{"compound": "MoNb3", "space_group": "Fm-3m", "method": "HSE06 hybrid DFT", "electronic DOS in a window of about ±0.2 eV centered on the Fermi energy [states/eV per atom]": 0.936, "mean carrier speed at the Fermi energy [10⁵ m/s]": 6.583}
{"compound": "WTa2CO2", "space_group": "Amm2", "method": "HISS+SOC", "electronic DOS in a window of about ±0.2 eV centered on the Fermi energy [states/eV per atom]": 0.395}
{"compound": "W3MoTa6", "space_group": "Amm2", "method": "HISS", "electronic DOS in a window of about ±0.2 eV centered on the Fermi energy [states/eV per atom]": 0.699}
{"compound": "TaCoGe", "space_group": "P4/nmm", "system": "on the lattice of ZrCoGe", "method": "DFT (PBEsol)", "electronic DOS in a window of about ±0.2 eV centered on the Fermi energy [states/eV per atom]": 0.510}
{"compound": "NbTaSi3C5", "space_group": "P3m1", "system": "at 4.5 GPa", "method": "DFT (PBEsol)", "remark": "doubtful: the average over energy may be far from the value at the Fermi level itself, and can even change the other way", "electronic DOS in a window of about ±0.2 eV centered on the Fermi energy [states/eV per atom]": 0.355}
{"compound": "AgHf5", "space_group": "P4/mmm", "method": "MS2", "electronic DOS in a window of about ±0.2 eV centered on the Fermi energy [states/eV per atom]": 1.006}
{"compound": "Mo2SSe2Te", "space_group": "P3m1", "method": "DFT-LDA", "electronic DOS in a window of about ±0.2 eV centered on the Fermi energy [states/eV per atom]": 0.366}
{"compound": "NbZrN2", "space_group": "Pmmn", "method": "DFT (PBEsol)", "electronic DOS in a window of about ±0.2 eV centered on the Fermi energy [states/eV per atom]": 0.411}
{"compound": "AgZrMg4", "space_group": "P4/mmm", "method": "r2SCAN meta-GGA", "electronic DOS in a window of about ±0.2 eV centered on the Fermi energy [states/eV per atom]": 0.501}
{"compound": "AlPtF6", "space_group": "C2/m", "system": "with the lattice vectors of PtInF6", "method": "vdW-DF3-opt1", "remark": "doubtful: the average over energy may be far from the value at the Fermi level itself, and can even change the other way", "electronic DOS in a window of about ±0.2 eV centered on the Fermi energy [states/eV per atom]": 0.690}
{"compound": "Rh2ScCa", "space_group": "P4/mmm", "system": "with the lattice vectors of CaYRh2", "method": "HSE06 hybrid DFT", "remark": "doubtful", "electronic DOS in a window of about ±0.2 eV centered on the Fermi energy [states/eV per atom]": 0.339, "mean carrier speed at the Fermi energy [10⁵ m/s]": 6.614}
{"compound": "MoNbTaP3", "space_group": "R3", "method": "r²SCAN+SOC", "electronic DOS in a window of about ±0.2 eV centered on the Fermi energy [states/eV per atom]": 0.418}
{"compound": "HfTiPd2W2", "space_group": "Imm2", "method": "SCAN", "electronic DOS in a window of about ±0.2 eV centered on the Fermi energy [states/eV per atom]": 0.946}
{"compound": "Pb7Sn3", "space_group": "C2/m", "system": "-2% biaxial strain in the (001) plane", "method": "HSE06 hybrid DFT", "electronic DOS in a window of about ±0.2 eV centered on the Fermi energy [states/eV per atom]": 0.457, "average in-plane stress (σxx + σyy)/2 (tensile > 0) [GPa]": -1.203}
{"compound": "La4AsTe3", "space_group": "Cmmm", "method": "HSE03", "electronic DOS in a window of about ±0.2 eV centered on the Fermi energy [states/eV per atom]": 0.428}
{"compound": "Ag2Au2Ca", "space_group": "I4/mmm", "method": "WC", "electronic DOS in a window of about ±0.2 eV centered on the Fermi energy [states/eV per atom]": 0.355}
{"compound": "SnSc4N2S", "space_group": "P-6m2", "method": "r²SCAN+SOC", "electronic DOS in a window of about ±0.2 eV centered on the Fermi energy [states/eV per atom]": 0.339}
{"compound": "AgTi2", "space_group": "I4/mmm", "method": "LAK", "electronic DOS in a window of about ±0.2 eV centered on the Fermi energy [states/eV per atom]": 0.605, "mean carrier speed at the Fermi energy [10⁵ m/s]": 3.746}
{"compound": "AlZnCuTi", "space_group": "F-43m", "system": "with the lattice vectors of TiPdZnAl", "method": "rev-vdW-DF2", "electronic DOS in a window of about ±0.2 eV centered on the Fermi energy [states/eV per atom]": 0.584, "mean carrier speed at the Fermi energy [10⁵ m/s]": 3.149}
{"compound": "Zn2PtSr", "space_group": "R-3m", "method": "HISS", "electronic DOS in a window of about ±0.2 eV centered on the Fermi energy [states/eV per atom]": 0.423, "mean carrier speed at the Fermi energy [10⁵ m/s]": 6.940}
{"compound": "Nb2TaTi", "space_group": "Pmmm", "system": "with the lattice vectors of TiTaW2", "method": "DFT-LDA", "electronic DOS in a window of about ±0.2 eV centered on the Fermi energy [states/eV per atom]": 1.437, "mean carrier speed at the Fermi energy [10⁵ m/s]": 4.523}
{"compound": "B2 AuMg", "space_group": "Pm-3m", "system": "+0.75% biaxial strain in the (001) plane", "method": "HSE06 hybrid DFT", "electronic DOS in a window of about ±0.2 eV centered on the Fermi energy [states/eV per atom]": 0.248, "mean carrier speed at the Fermi energy [10⁵ m/s]": 15.39}
{"compound": "TiNi2Al3", "space_group": "P-3m1", "system": "on the lattice of CoNi2Al3", "method": "DFT (PBEsol)", "electronic DOS in a window of about ±0.2 eV centered on the Fermi energy [states/eV per atom]": 0.500, "free-carrier plasma energy averaged over all directions [eV]": 4.551, "ab-plane unscreened plasma frequency [eV]": 4.145, "Drude plasma energy ħω_p along the c axis [eV]": 5.271, "orientationally averaged ρλ figure of merit [10⁻¹⁶ Ω m²]": 10.43, "ab-plane ρ × λ [10⁻¹⁶ Ω m²]": 12.15}
{"compound": "tetragonal rutile VO2", "system": "-0.75% biaxial strain parallel to (110)", "method": "v2-sregTM", "electronic DOS in a window of about ±0.2 eV centered on the Fermi energy [states/eV per atom]": 0.456, "electron spin polarization in an energy window around EF [%]": 99.80, "maximum spin magnetic moment on a single atom [μB]": 1.063}